First-principles data

The reaction O-V(C5H5)* + H2O → O-V(OH)* + CpH (co-reactant's ligand exchange; following O-H* + VCp2 → O-V(C5H5)* + CpH; the grafted V is bonded to one O and one OH of the surface) on α-cristobalite SiO2(101) with 4.9 single silanols per nm² (1.63 nm² cell) was studied in rev-vdW-DF2//r²SCAN+rVV10 (remark: not checked against measurements), where its adsorption energy of the reactant before it reacts (negative values mean binding) equals -0.78 eV, its energy of the separated products relative to the separated reactants equals 0.89 eV, its E(separated products, best site found) − E(separated reactants) equals 0.87 eV, its E(adsorbed products) − E(separated reactants), before desorption equals -0.30 eV and its ΔE_des of the gaseous product equals 1.18 eV.
The etch step (*Ge)GeH3 + HF(g) → *GeH + GeH3F(g) (HF breaking the last Ge-Ge back bond) on H-covered Ge(111) with one adatom bound to each topmost Ge (in-plane cell area of 1.25 nm²) was studied in HSE06-D3(BJ)//r²SCAN+rVV10 with a CCSD(T) cluster correction (remark: not checked against measurements), where its ΔE_ads prior to reaction (< 0 when bound) equals -0.14 eV, its ΔE_rxn with reactants and products at infinite separation equals 0.23 eV, its reaction energy ΔEr (free reactants to adsorbed products, desorption excluded) equals 0.01 eV and its E_des of the gaseous product equals 0.22 eV.
The etch step (*N)3SiF + H2O(g) → (*N)2SiF(OH) + *NH (H2O breaking the Si-N back bond) on β-Si3N4(10-10) with 4.5 NH2 and 4.5 NH per nm² (1.32 nm² cell) was studied in rev-vdW-DF2//r²SCAN+rVV10 (remark: not checked against measurements), where its ΔE_ads prior to reaction (< 0 when bound) equals -0.65 eV and its product energy relative to the separated reactants at the best site found equals -0.35 eV.